First-principles data

| formula | system | theory | remark | result |
|---|---|---|---|---|
| (Sr, Ti)-codoped w-GaN with Sr on 8.33% and Ti on 8.33% of cation sites | 0 GPa, one Ga$_{40}$Sr$_{4}$Ti$_{4}$N$_{48}$ quasirandom supercell, spatially uniform +P to −P switching through P6_3/mmc | HSE06 on r2SCAN+rVV10 geometries | not checked against measurements | ΔE$_{sw}$ (switching barrier) 401.4 meV per formula unit |
| wurtzite AlN with Sc on 8.33% of the cation sites | stress-free, one quasi-random Al44Sc4N48 cell, uniform polarization reversal through the layered hexagonal structure | HSE06 on r2SCAN+rVV10 geometries | not checked against measurements | ΔE$_{sw}$ (switching barrier) 180.4 meV per formula unit |
| HfO$_{2}$ in space group Pca2₁ (No. 29) | (111)-oriented film at -3% biaxial strain, lowest unconstrained polarization-switching path found for 32 formula units | GGA-PBEsol | not checked against measurements; the path passes a structure below both polar states | ΔE$_{sw}$ (switching barrier) 20.5 meV per formula unit |
| polar o-HfO$_{2}$ with 3.12% of the cations replaced by Mg and 1.56% of the O sites left vacant as compensation | (001) film, 0% biaxial strain, Hf$_{31}$MgO$_{63}$ SQS cell, homogeneous polarization switching via Pbcm with O crossing the cation planes | DFT-LDA | not checked against measurements | ΔE$_{sw}$ (switching barrier) 161.1 meV per formula unit; energy of the switched state referenced to the as-built state, dopants staying on the same sites -0.1 meV per formula unit; spontaneous polarisation along c, taken as half the switched charge 66.3 μC cm⁻² |
| Al$_{0.67}$Sc$_{0.33}$N (wurtzite), La content 4.17% of cation sites | zero stress, single Al$_{30}$Sc$_{16}$La$_{2}$N$_{48}$ SQS, lowest-energy unconstrained switching path found, 48 f.u. reversed | r2SCAN+rVV10 | not checked against measurements | ΔE$_{sw}$ (switching barrier) 62.7 meV per formula unit |
| (Ca, Ge)-codoped w-GaN with Ca on 8.33% and Ge on 8.33% of cation sites | 0 GPa, one Ga$_{40}$Ca$_{4}$Ge$_{4}$N$_{48}$ quasirandom supercell, spatially uniform +P to −P switching through P6_3/mmc | GGA-PBEsol | not checked against measurements | ΔE$_{sw}$ (switching barrier) 394.6 meV per formula unit; energy of the switched state referenced to the as-built state, dopants staying on the same sites 2.8 meV per formula unit; spontaneous polarisation along c, taken as half the switched charge 130.4 μC cm⁻² |
| polar o-HfO$_{2}$ with 6.25% of the cations replaced by Lu and 1.56% of the O sites left vacant as compensation | 0 GPa, one Hf$_{30}$Lu$_{2}$O$_{63}$ quasirandom supercell, spatially uniform +P to −P switching, tetragonal pathway | DFT-LDA | not checked against measurements; the tetragonal structure is distorted | ΔE$_{sw}$ (switching barrier) 61.2 meV per formula unit; energy of the switched state referenced to the as-built state, dopants staying on the same sites 10.3 meV per formula unit; spontaneous polarisation along c, taken as half the switched charge 52.3 μC cm⁻² |
| polar o-Hf$_{0.5}$Zr$_{0.5}$O$_{2}$ with 6.25% of the cations replaced by Ce | (111) epitaxial film, biaxial strain of -2%, alloy modelled by one Hf$_{15}$Zr$_{15}$Ce$_{2}$O$_{64}$ SQS, spatially uniform switching via a tetragonal structure | r²SCAN | not checked against measurements | ΔE$_{sw}$ (switching barrier) 47.7 meV per formula unit; energy of the switched state referenced to the as-built state, dopants staying on the same sites 9.3 meV per formula unit; spontaneous polarisation along c, taken as half the switched charge 53.4 μC cm⁻² |
| Hf$_{0.5}$Zr$_{0.5}$O$_{2}$:(La,F) in the polar Pca2₁ phase, 12.5% cation-site La and 6.25% anion-site F | unstressed, one Hf$_{14}$Zr$_{14}$La$_{4}$O$_{60}$F$_{4}$ SQS, uniform polarization inversion, SA-type oxygen displacement across the cation planes, Pbcm structure on the path | r2SCAN+rVV10 | not checked against measurements | ΔE$_{sw}$ (switching barrier) 147.3 meV per formula unit; energy of the switched state referenced to the as-built state, dopants staying on the same sites 19.0 meV per formula unit; spontaneous polarisation along c, taken as half the switched charge 67.3 μC cm⁻² |
| HfO$_{2}$ in the polar orthorhombic Pca2_1 structure with Y replacing 6.25% and Ti replacing 3.12% of the cations, charge-balanced by vacancies on 1.56% of the O sites | unstressed, one Hf$_{29}$Y$_{2}$TiO$_{63}$ SQS, uniform polarization inversion, SA-type oxygen displacement across the cation planes, Pbcm structure on the path | r²SCAN | not checked against measurements | ΔE$_{sw}$ (switching barrier) 165.2 meV per formula unit; energy of the switched state referenced to the as-built state, dopants staying on the same sites 6.3 meV per formula unit; spontaneous polarisation along c, taken as half the switched charge 69.2 μC cm⁻² |
| (Ca, Si)-codoped w-AlN with Ca on 16.7% and Si on 16.7% of cation sites | zero stress, single Al$_{32}$Ca$_{8}$Si$_{8}$N$_{48}$ SQS, lowest-energy unconstrained switching path found, 48 f.u. reversed | r²SCAN | not checked against measurements | ΔE$_{sw}$ (switching barrier) 62.7 meV per formula unit |
| polar o-phase Hf$_{0.5}$Zr$_{0.5}$O$_{2}$ (Pca2_1) doped with Ca on 3.12% of cation sites, with 1.56% of the O sites vacant for charge compensation and a further 1.56% vacant uncompensated | unstressed, one Zr$_{16}$Hf$_{15}$CaO$_{62}$ SQS, uniform polarization inversion, SA-type oxygen displacement across the cation planes, Pbcm structure on the path | DFT-LDA | not checked against measurements | ΔE$_{sw}$ (switching barrier) 146.6 meV per formula unit; energy of the switched state referenced to the as-built state, dopants staying on the same sites 9.6 meV per formula unit; spontaneous polarisation along c, taken as half the switched charge 66.4 μC cm⁻² |
| polar o-ZrO$_{2}$ with 6.25% of the cations replaced by Y and 1.56% of the O sites left vacant as compensation | (111) film, 0% biaxial strain, Zr$_{30}$Y$_{2}$O$_{63}$ SQS cell, homogeneous polarization switching with polar and spacer layers interchanged | r2SCAN+rVV10 | not checked against measurements | ΔE$_{sw}$ (switching barrier) 32.9 meV per formula unit; energy of the switched state referenced to the as-built state, dopants staying on the same sites 16.0 meV per formula unit; spontaneous polarisation along c, taken as half the switched charge 47.6 μC cm⁻²; spontaneous polarization along the film normal 27.7 μC cm⁻² |
| AlN (wurtzite), Sc content 41.7% of cation sites | (0001) film, -3% biaxial strain, one Al$_{28}$Sc$_{20}$N$_{48}$ SQS, lowest-barrier unconstrained switching path found, 48 f.u. | r²SCAN | not checked against measurements | ΔE$_{sw}$ (switching barrier) 62.3 meV per formula unit |
| polar orthorhombic (Pca21) Hf0.5Zr0.5O2 with Sc on 6.25% of the cation sites and compensating vacancies on 1.56% of the O sites | (111) film at +3% biaxial strain, one quasi-random Hf15Zr15Sc2O63 cell, uniform polarization reversal through the tetragonal structure | GGA-PBEsol | not checked against measurements; the band's highest image may be no saddle | ΔE$_{sw}$ (switching barrier) 20.5 meV per formula unit |
| wurtzite Al0.75Sc0.25N with Ga on 16.7% of the cation sites | (0001) film at -3% biaxial strain, one quasi-random Al28Sc12Ga8N48 cell, uniform polarization reversal through the layered hexagonal structure | GGA-PBEsol | not checked against measurements | ΔE$_{sw}$ (switching barrier) 531.1 meV per formula unit; energy of the switched state referenced to the as-built state, dopants staying on the same sites 3.8 meV per formula unit |
| ZrO$_{2}$ in the polar orthorhombic Pca2_1 structure with Y replacing 6.25% and Sc replacing 6.25% of the cations, charge-balanced by vacancies on 3.12% of the O sites | unstressed, one Zr$_{28}$Y$_{2}$Sc$_{2}$O$_{62}$ SQS, uniform polarization inversion, SA-type oxygen displacement across the cation planes, Pbcm structure on the path | r²SCAN | not checked against measurements; a more distorted form of the stress-free polar phase is lower | ΔE$_{sw}$ (switching barrier) 151.8 meV per formula unit; energy of the switched state referenced to the as-built state, dopants staying on the same sites -1.4 meV per formula unit; spontaneous polarisation along c, taken as half the switched charge 71.0 μC cm⁻² |
| Al$_{0.67}$Sc$_{0.33}$N (wurtzite), Ga content 8.33% of cation sites | (0001) film, -2% biaxial strain, one Al$_{28}$Sc$_{16}$Ga$_{4}$N$_{48}$ SQS, lowest-barrier unconstrained switching path found, 48 f.u. | HSE06 on r2SCAN+rVV10 geometries | not checked against measurements | ΔE$_{sw}$ (switching barrier) 70.9 meV per formula unit |
| wurtzite AlN with Mg on 25% of the cation sites and Ta on 12.5% of the cation sites | (0001) film at +2% biaxial strain, one quasi-random Al30Mg12Ta6N48 cell, uniform polarization reversal through the layered hexagonal structure | r2SCAN+rVV10 | not checked against measurements | ΔE$_{sw}$ (switching barrier) 102.7 meV per formula unit; energy of the switched state referenced to the as-built state, dopants staying on the same sites -0.8 meV per formula unit; spontaneous polarisation along c, taken as half the switched charge 110.1 μC cm⁻² |
| polar o-Hf$_{0.5}$Zr$_{0.5}$O$_{2}$ with 6.25% of the cations replaced by Ti | (111) film, 0% biaxial strain, Hf$_{15}$Zr$_{15}$Ti$_{2}$O$_{64}$ SQS cell, homogeneous polarization switching with polar and spacer layers interchanged | r2SCAN+rVV10 | not checked against measurements; another path to the same state is lower | ΔE$_{sw}$ (switching barrier) 72.9 meV per formula unit |
| o-Hf$_{0.75}$Zr$_{0.25}$O$_{2}$ (Pca2₁, polar) with 4.69% of O sites vacant and uncompensated | 0 GPa, one Hf$_{24}$Zr$_{8}$O$_{61}$ quasirandom supercell, spatially uniform +P to −P switching, tetragonal pathway | GGA-PBEsol | not checked against measurements | ΔE$_{sw}$ (switching barrier) 64.8 meV per formula unit; energy of the switched state referenced to the as-built state, dopants staying on the same sites 4.7 meV per formula unit; spontaneous polarisation along c, taken as half the switched charge 56.0 μC cm⁻² |
| polar orthorhombic (Pca21) Hf$_{0.5}$Zr$_{0.5}$O$_{2}$ with Ga on 6.25% of the cation sites and Ta on 6.25% of the cation sites | stress-free, one SQS (Hf$_{14}$Zr$_{14}$Ga$_{2}$Ta$_{2}$O$_{64}$), homogeneous switching, polar layers become spacers and spacers become polar | r2SCAN+rVV10 | not checked against measurements; another path to the same state is lower | ΔE$_{sw}$ (switching barrier) 64.4 meV per formula unit |
| Al$_{0.75}$Sc$_{0.25}$N (wurtzite), In content 12.5% of cation sites | zero stress, single Al$_{30}$Sc$_{12}$In$_{6}$N$_{48}$ SQS, lowest-energy unconstrained switching path found, 48 f.u. reversed | HSE06 on r2SCAN+rVV10 geometries | not checked against measurements | ΔE$_{sw}$ (switching barrier) 77.4 meV per formula unit |
| wurtzite ZnO with Mg on 50% of the cation sites | (0001) film at 0% biaxial strain, one quasi-random Zn24Mg24O48 cell, uniform polarization reversal through the layered hexagonal structure | DFT-LDA | not checked against measurements | ΔE$_{sw}$ (switching barrier) 177.2 meV per formula unit; energy of the switched state referenced to the as-built state, dopants staying on the same sites 0.0 meV per formula unit |
| polar orthorhombic (Pca21) Hf0.5Zr0.5O2 with La on 6.25% of the cation sites and compensating vacancies on 1.56% of the O sites | (001) film at +1% biaxial strain, one quasi-random Hf15Zr15La2O63 cell, uniform polarization reversal through the tetragonal structure | GGA-PBEsol | not checked against measurements; the tetragonal structure is no minimum here, so the path may pass by others | ΔE$_{sw}$ (switching barrier) 57.5 meV per formula unit; energy of the switched state referenced to the as-built state, dopants staying on the same sites 35.5 meV per formula unit; spontaneous polarisation along c, taken as half the switched charge 44.2 μC cm⁻² |
| polar orthorhombic (Pca21) HfO2 with Y on 12.5% of the cation sites, Si on 6.25% of the cation sites and compensating vacancies on 3.12% of the O sites | stress-free, one quasi-random Hf26Y4Si2O62 cell, uniform polarization reversal with oxygen crossing the cation planes, through Pbcm | GGA-PBEsol | not checked against measurements; the polar phase is strongly distorted | ΔE$_{sw}$ (switching barrier) 182.1 meV per formula unit; energy of the switched state referenced to the as-built state, dopants staying on the same sites 29.6 meV per formula unit; spontaneous polarisation along c, taken as half the switched charge 74.5 μC cm⁻² |
| polar orthorhombic (Pca21) HfO2 with Lu on 3.12% of the cation sites and Nb on 3.12% of the cation sites | stress-free, one quasi-random Hf30LuNbO64 cell, uniform polarization reversal with oxygen crossing the cation planes, through Pbcm | HSE06 on r2SCAN+rVV10 geometries | not checked against measurements | ΔE$_{sw}$ (switching barrier) 194.2 meV per formula unit |
| polar o-Hf$_{0.5}$Zr$_{0.5}$O$_{2}$ with 6.25% of the cations replaced by Cr and 1.56% of the O sites left vacant as compensation | zero stress, single Hf$_{15}$Zr$_{15}$Cr$_{2}$O$_{63}$ SQS, lowest-energy unconstrained switching path found, 32 f.u. reversed | HSE06 on r2SCAN+rVV10 geometries | not checked against measurements; the saddle is unconfirmed | ΔE$_{sw}$ (switching barrier) 37.2 meV per formula unit |
| wurtzite AlN with La on 8.33% of the cation sites | (0001) film at +1% biaxial strain, one quasi-random Al44La4N48 cell, lowest unconstrained path found for polarization reversal in 48 formula units | r²SCAN | not checked against measurements | ΔE$_{sw}$ (switching barrier) 53.2 meV per formula unit |
| (Ca, Ta)-codoped w-GaN with Ca on 16.7% and Ta on 8.33% of cation sites | zero stress, single Ga$_{36}$Ca$_{8}$Ta$_{4}$N$_{48}$ SQS, lowest-energy unconstrained switching path found, 48 f.u. reversed | r²SCAN | not checked against measurements | ΔE$_{sw}$ (switching barrier) 79.3 meV per formula unit |
| HfO$_{2}$ in the polar orthorhombic Pca2_1 structure with Y replacing 6.25% and Si replacing 3.12% of the cations, charge-balanced by vacancies on 1.56% of the O sites | 0 GPa, one Hf$_{29}$Y$_{2}$SiO$_{63}$ quasirandom supercell, spatially uniform +P to −P switching, tetragonal pathway | r²SCAN | not checked against measurements | ΔE$_{sw}$ (switching barrier) 56.9 meV per formula unit; energy of the switched state referenced to the as-built state, dopants staying on the same sites 40.5 meV per formula unit; spontaneous polarisation along c, taken as half the switched charge 43.8 μC cm⁻² |
| polar o-Hf$_{0.5}$Zr$_{0.5}$O$_{2}$ with 3.12% of the cations replaced by Be and 1.56% of the O sites left vacant as compensation | unstressed, one Zr$_{16}$Hf$_{15}$BeO$_{63}$ SQS, uniform polarization inversion, SA-type oxygen displacement across the cation planes, Pbcm structure on the path | GGA-PBEsol | not checked against measurements | ΔE$_{sw}$ (switching barrier) 144.7 meV per formula unit; energy of the switched state referenced to the as-built state, dopants staying on the same sites 0.8 meV per formula unit; spontaneous polarisation along c, taken as half the switched charge 71.0 μC cm⁻² |